DFT results

Calculations on cubic barium zirconate (starting from the Amm2 structure) with rigid-ion Morse (force field) yield a K$_0$ of 180 GPa.

With PET-OMat-S (machine-learned potential), we obtain for CoPdGeSi (Pm, no. 6) a K$_0$ of 153 GPa.

With GGA-PBE, we obtain for BaCa3 (Fm-3m) (on the lattice of BaSr3) a K$_0$ of 13 GPa.

With rigid-ion Morse (force field), we obtain for Zn$_2$SnSiO$_6$ (R3, no. 146) a K$_0$ of 159 GPa.